Si-N bond breaking by H2O (NH3-assisted, aqueous, Si3N4 cluster model Si(NH2)F2-N(SiH3)2), 3 further explicit waters, etchant at 1 mol/L, associative path by PBE0-D3(BJ)/SMD//B3LYP-D4 (remark: this method missed its lab check; the change with temperature is unreliable; ωB97M-V's Si-N barriers are far below those from measured etch rates) → log10 of the pseudo-first-order Eyring rate constant per bond in s⁻¹ at 80 °C and 1 mol/L etchant 6.3
Si(OSiH3)(OH)2-OH + HF2⁻ + NH4⁺ reaction (aqueous, Si-O cleavage, SiO2 cluster model), 3 further explicit waters, etchant at 1 mol/L, its parts already together, associative path by r²SCAN-D4/SMD//B3LYP-D4 (remark: this method missed its lab check; the change with temperature is unreliable) → log10 of the Eyring rate constant per bond (s⁻¹) at 80 °C and 1 M preassociated etchant 5.5
water-induced W–O bond scission in aqueous WO2(OH)-OWO2OH (a molecular model of WO3), 1 further explicit water, in pure water, hydrolysis by r²SCAN-D4/SMD//B3LYP-D4 (remark: this method missed its lab check; the change with temperature is unreliable; the metal has fewer neighbors than in many solids, so may react far more easily than its film; the metal may hold too few waters; ωB97M-V's barriers on metals are below measured ones; forms with a further bridge, which can be much lower, were left out) → log10(k_Eyring/s⁻¹) per bond at 80 °C in pure water 7.8, log10(k_Eyring/s⁻¹) per bond at 160 °C in pure water 8.6
aqueous Sn(OH)F2-OSn(OH)3 + H3PO4 reaction (Sn–O cleavage, SnO2 cluster model), 3 further explicit waters, etchant at 1 mol/L, a path on which the metal first binds the new group by r²SCAN-D4/SMD//B3LYP-D4 (remark: this method missed its lab check; the change with temperature is unreliable; rough, as its top isn't a saddle; the metal has fewer neighbors than in many solids, so may react far more easily than its film; the metal may hold too few waters; ωB97M-V's barriers on metals are below measured ones; forms with a further bridge, which can be much lower, were left out) → log10 of the pseudo-first-order Eyring rate constant per bond in s⁻¹ at 80 °C and 1 mol/L etchant 5.8, log10 of the pseudo-first-order Eyring rate constant per bond in s⁻¹ at 160 °C and 1 mol/L etchant 7.2
hydrolytic cleavage of the tungsten–oxygen bond of the WO3 model compound WO2(OH)-OWO2OH by H3O⁺ in aqueous acid, 3 further explicit waters, etchant at 1 mol/L, hydrolysis by LC-ωPBE-D3(BJ)/SMD//B3LYP-D4 (remark: this method missed its lab check; the metal has fewer neighbors than in many solids, so may react far more easily than its film; the metal may hold too few waters; ωB97M-V's barriers on metals are below measured ones; forms with a further bridge, which can be much lower, were left out) → log10 of the pseudo-first-order Eyring rate constant per bond in s⁻¹ at 25 °C and 1 mol/L etchant 4.7
the aqueous cleavage of the Zr-N bond of Zr(OH)3-NH2 (a cluster model of the oxidised surface of a nitride of Zr) by HCl, 3 further explicit waters, etchant at 1 mol/L, its parts already together, a path on which the metal first binds the new group by LC-ωPBE-D3(BJ)/SMD//B3LYP-D4 (remark: this method missed its lab check; the change with temperature is unreliable; the metal has fewer neighbors than in many solids, so may react far more easily than its film; the metal may hold too few waters; ωB97M-V's barriers on metals are below measured ones) → log10 of the Eyring rate constant per bond (s⁻¹) at 80 °C and 1 M preassociated etchant 4.7
Si(CH3)(OH)2-NHSiH3 + OH⁻ + N(CH3)4⁺ reaction (aqueous, Si-N cleavage, SiCN cluster model), 3 further explicit waters, etchant at 1 mol/L, its parts already together, associative path by PBE0-D3(BJ)/SMD//B3LYP-D4 (remark: this method missed its lab check; the change with temperature is unreliable; ωB97M-V's Si-N barriers are far below those from measured etch rates) → log10 of the Eyring rate constant per bond (s⁻¹) at 80 °C and 1 M preassociated etchant 1.7
aqueous Si-Ge scission with F⁻ as the etching species (Si(GeH3)(OH)2-GeH3 cluster for SiGe), no further explicit waters, etchant at 1 mol/L, associative path by LC-ωPBE-D3(BJ)/SMD//B3LYP-D4 (remark: this method missed its lab check; the change with temperature is unreliable; with so few waters the barrier may be far off; ωB97M-V's barriers for Ge and SiGe are far above those from measured etch rates) → log10 of the pseudo-first-order Eyring rate constant per bond in s⁻¹ at 80 °C and 1 mol/L etchant 9.1
the aqueous cleavage of the Si-O bond of Si(SiH3)3-OH (a cluster model of silicon) by OH⁻, 3 further explicit waters, etchant at 1 mol/L, associative path by ωB97M-V/C-PCM//B3LYP-D4 (remark: this method missed its lab check; the change with temperature is unreliable) → log10 of the pseudo-first-order Eyring rate constant per bond in s⁻¹ at 80 °C and 1 mol/L etchant 4.5
splitting of Si(CH3)2(OH)–OSi(OH)3 (a cluster mimicking low-k organosilica) at the Si–O bond by H2PO4⁻ under aqueous conditions, 3 further explicit waters, etchant at 1 mol/L, associative path by r²SCAN-D4/SMD//B3LYP-D4 (remark: this method missed its lab check; the change with temperature is unreliable; a lower path may exist) → log10 of the pseudo-first-order Eyring rate constant per bond in s⁻¹ at 80 °C and 1 mol/L etchant -2.5, log10 of the pseudo-first-order Eyring rate constant per bond in s⁻¹ at 160 °C and 1 mol/L etchant -0.5
acidic hydrolysis of SiH3-H with H3O⁺ in aqueous solution (Si–H bond scission), 3 further explicit waters, etchant at 1 mol/L, direct path with no adduct by r²SCAN-D4/SMD//B3LYP-D4 (remark: this method missed its lab check; the change with temperature is unreliable; probably too high, as the hydronium must stay beside the bond) → log10 of the pseudo-first-order Eyring rate constant per bond in s⁻¹ at 80 °C and 1 mol/L etchant -5.8, log10 of the pseudo-first-order Eyring rate constant per bond in s⁻¹ at 160 °C and 1 mol/L etchant -3.8
aqueous oxidation of the Si-Si bond of Si(OSiH3)(SiH3)(OH)-SiH3 (a cluster model of silicon with oxygen) by peracetic acid, 3 further explicit waters, etchant at 1 mol/L, multistep oxidation by ωB97M-V/SMD//B3LYP-D4 (remark: this method missed its lab check) → log10 of the pseudo-first-order Eyring rate constant per bond in s⁻¹ at 25 °C and 1 mol/L etchant -1.2, common logarithm of the per-bond second-order rate constant k_2 in L mol⁻¹ s⁻¹ (Eyring theory, 25 °C, infinite dilution) -1.2
Si–C bond breaking by F⁻ in aqueous solution for SiF3–C2H5, a cluster model of an unexposed or plasma-treated low-k dielectric film, 3 further explicit waters, etchant at 1 mol/L, associative path by LC-ωPBE-D3(BJ)/SMD//B3LYP-D4 (remark: this method missed its lab check; the change with temperature is unreliable) → log10 of the pseudo-first-order Eyring rate constant per bond in s⁻¹ at 80 °C and 1 mol/L etchant -8.1
the aqueous cleavage of the Ge-Ge bond of GeH2(GeH3)-GeH3 (a cluster model of germanium) by water, no further explicit waters, etchant at 1 mol/L, direct path with no adduct by PBE0-D3(BJ)/SMD//B3LYP-D4 (remark: this method missed its lab check; the change with temperature is unreliable; ωB97M-V's barriers for Ge and SiGe are far above those from measured etch rates) → log10(k_Eyring/s⁻¹) per bond at 80 °C in pure water -16.8, log10(k_Eyring/s⁻¹) per bond at 160 °C in pure water -12.0
the aqueous cleavage of the Ge-Si bond of GeH(SiH3)2-SiH3 (a cluster model of SiGe) by acid hydrolysis with H3O⁺, 3 further explicit waters, etchant at 1 mol/L, direct path with no adduct by r²SCAN-D4/SMD//B3LYP-D4 (remark: this method missed its lab check; the change with temperature is unreliable; ωB97M-V's barriers for Ge and SiGe are far above those from measured etch rates) → log10 of the pseudo-first-order Eyring rate constant per bond in s⁻¹ at 80 °C and 1 mol/L etchant -17.6, log10 of the pseudo-first-order Eyring rate constant per bond in s⁻¹ at 160 °C and 1 mol/L etchant -13.6
Si-N bond scission by aqueous HF in Si(NH2)3-NH2 (a model cluster for Si3N4), 1 further explicit water, etchant at 1 mol/L, associative path by r²SCAN-D4/SMD//B3LYP-D4 (remark: this method missed its lab check; the change with temperature is unreliable; ωB97M-V's Si-N barriers are far below those from measured etch rates) → log10 of the pseudo-first-order Eyring rate constant per bond in s⁻¹ at 80 °C and 1 mol/L etchant 10.3